Simulation summary

DFT-r2SCAN gives B$_{Si}$–P$_{Si}$ in beta-Si$_3$N$_4$ (charge 0, C1 symmetry, local vibrational mode: the 4th highest of 6, mostly of atoms other than the defect's P and B, in a phonon gap) a fractional contribution to the kinetic energy of the mode from one nitrogen atom located 1.61 Å from the defect boron of 0.49, a mode kinetic energy fraction on the larger contributor of 2 nearby Si atoms of 0.13, a mode kinetic energy fraction on the smaller contributor of 2 nearby Si atoms of 0.08, a fractional contribution to the kinetic energy of the mode from one nitrogen atom located 1.56 Å from the defect boron of 0.05, a fractional contribution to the kinetic energy of the mode from one nitrogen atom located 1.58 Å from the defect boron of 0.05 and a mode kinetic energy fraction on the defect B of 0.04.